DFT results

BaCaPd₂In₂ in P3̄m1, trigonal
functional: r²SCAN
DOS at EF: 0.64 per eV per atom